UPt3 (Pm-3m) by r²SCAN → energy of formation -0.9 eV/atom